First-principles data

- Si(100)-(2×1), with one OH and one H on each dimer, and every OH on the same side of the row, reaction O-H* + Ru(dmbd)(CO)3 → O-Ru(CO)3(dmbd·H)* (Ru(dmbd)(CO)3 = tricarbonyl(2,3-dimethylbutadiene)ruthenium), 1.18 nm² cell: r²SCAN+rVV10 length of the new H-C bond in the product 1.09 Å, length of the new Ru-O bond in the product 2.08 Å